First-principles data

When a Ga atom (bonded to 4 O; 2.85 Å from the defect) at interstitial H (charge -1; as H on metal; nearest metals Ga at 1.6 Å, Zn at 2.0 Å, Ga at 2.7 Å, Ga at 2.8 Å and Zn at 3.0 Å) in amorphous InGaZnO4 (cooled at 3 K/ps) is calculated with DFT-r2SCAN (remark: such values missed their lab check; a learned potential made the glass; usually not the lowest form at this charge), the C_Q (e²qQ/h) of ⁷¹Ga is 24.5 MHz and the asymmetry parameter of the nuclear quadrupole interaction is 0.20.